DFT results

HSE predicts that Ba2AgZn4Ge3 (P-4m2) has a density of states within about 0.4 eV of the Fermi level of 0.282 states/eV per atom.

TASK gives a neutral vanadium-on-rhodium antisite in V7Rh (Im-3m) (32 atoms/cell) a density of states within about 0.4 eV of the Fermi level of 1.215 states/eV per atom.

r2SCAN+rVV10 gives zirconium-site tin (SnZr) in 1T-zirconium(IV) telluride (site fraction 1/9) a density of states within about 0.4 eV of the Fermi level of 0.286 states/eV per atom.

vdW-DF2 predicts that YZr5Ti6Ir6 (P-1) (far pair) has a density of states within about 0.4 eV of the Fermi level of 0.846 states/eV per atom.

r²SCAN gives molybdenum-site tungsten (WMo) (next to 2 Mo and 6 Ta) in TaMo2 (P-3m1) (site fraction 1/24) a density of states within about 0.4 eV of the Fermi level of 0.519 states/eV per atom.

optB88-vdW gives silver-site magnesium (MgAg) in AgTaS3 (Cmcm) (site fraction 1/6) a density of states within about 0.4 eV of the Fermi level of 0.152 states/eV per atom.

GGA-PBEsol gives a neutral cobalt-on-niobium antisite (CoNb) in NbW2Mo3Co7 (R3m) (52 atoms/cell) a density of states within about 0.4 eV of the Fermi level of 1.201 states/eV per atom, a spin polarisation near the Fermi level of -6.17 %, a net spin moment of the cell of 9.219 μB and a largest spin moment on one atom of 0.992 μB.

GGA-PBEsol predicts that CsCl-type NiMn has a density of states within about 0.4 eV of the Fermi level of 0.803 states/eV per atom, a spin polarisation near the Fermi level of -40.90 % and a largest spin moment on one atom of 3.425 μB.

GGA-PBEsol predicts that a neutral hafnium monovacancy (VHf) in HfPtPd2 (P4/mmm) (32 atoms/cell) has a density of states within about 0.4 eV of the Fermi level of 0.492 states/eV per atom.

r²SCAN predicts that a neutral palladium-on-scandium antisite (PdSc) in Sc2PdCu (Fm-3m) (32 atoms/cell) has a density of states within about 0.4 eV of the Fermi level of 0.648 states/eV per atom.

GGA-PBEsol predicts that Cs2Co3S4 (C2/m) (remark: doubtful: it relaxed to a cell whose proportions differ from the given one's by over 8%) has a density of states within about 0.4 eV of the Fermi level of 0.791 states/eV per atom, a spin polarisation near the Fermi level of 3.16 % and a largest spin moment on one atom of 0.733 μB.

optPBE-vdW gives InBi4Se7 (P-3m1) (remark: doubtful: the average over energy may be far from the value at the Fermi level itself, and can even change the other way) a density of states within about 0.4 eV of the Fermi level of 0.237 states/eV per atom.

r2SCAN+SOC gives TiIn3 (I4/mmm) a density of states within about 0.4 eV of the Fermi level of 0.501 states/eV per atom.

SG4 gives silicon-site rhodium (RhSi) in Co2HfSi2 (I4/mmm) (site fraction 1/10) a density of states within about 0.4 eV of the Fermi level of 0.608 states/eV per atom.

GGA-PBEsol predicts that a neutral Ga vacancy in TaPt9Ga2 (P4/mmm) (24-atom cell) has a density of states within about 0.4 eV of the Fermi level of 0.552 states/eV per atom.

HSE predicts that a neutral cobalt monovacancy (VCo) in MgCoNi2N (P4/mmm) (30 atoms/cell) has a density of states within about 0.4 eV of the Fermi level of 0.233 states/eV per atom, a spin polarisation near the Fermi level of -13.08 %, a net spin moment of the cell of 10.53 μB and a largest spin moment on one atom of 1.795 μB.